crystal, space group, system, method, result
orthorhombic Ge5 Pb3, Amm2, "+2.25% (010) biaxial strain, out-of-plane dimension fixed", SCAN, N(E) within ~0.2 eV of E_F 0.218 states/eV per atom
B2 PdCu, Pm-3m, -1.5% biaxial strain in the (111) plane, DFT (LDA), N(E) within ~0.2 eV of E_F 0.930 states/eV per atom; mean magnitude of the group velocity on the Fermi surface 3.233 10⁵ m/s; E_strain 6.948 meV atom⁻¹; average of the two in-plane principal stresses (tension taken as positive) -5.915 GPa
orthorhombic Cu1 Ru1 Y1, Imma, "biaxial ε_∥ = -2%, (001) plane", DFT-HSE06, N(E) within ~0.2 eV of E_F 0.422 states/eV per atom; E_strain 9.467 meV atom⁻¹; average of the two in-plane principal stresses (tension taken as positive) -4.618 GPa
CaLaNiCu, Amm2, -, HSEsol, N(E) within ~0.2 eV of E_F 0.578 states/eV per atom; mean magnitude of the group velocity on the Fermi surface 4.103 10⁵ m/s
HfZrMoAu, P4mm, on the lattice of HfZrMoRh, DFT-r2SCAN, "N(E) within ~0.2 eV of E_F 0.704 states/eV per atom; mean magnitude of the group velocity on the Fermi surface 4.502 10⁵ m/s; orientationally averaged unscreened plasma frequency 5.098 eV; free-carrier plasma energy in the ab plane 4.936 eV; bare c-axis plasma frequency ω_p,c 5.408 eV; ρ_0λ averaged over transport directions 10.16 10⁻¹⁶ Ω m²"
LaMg, Imma, -, optB88-vdW, N(E) within ~0.2 eV of E_F 0.864 states/eV per atom; mean magnitude of the group velocity on the Fermi surface 3.566 10⁵ m/s
tetragonal Si1 V2, I4/mcm, -, optPBE-vdW, N(E) within ~0.2 eV of E_F 1.139 states/eV per atom
orthorhombic C1 Ge3 Pb1 Si3, Amm2, "biaxial ε_∥ = +1.5%, (010) plane", DFT-r2SCAN, N(E) within ~0.2 eV of E_F 0.242 states/eV per atom; E_strain 2.511 meV atom⁻¹; average of the two in-plane principal stresses (tension taken as positive) 1.458 GPa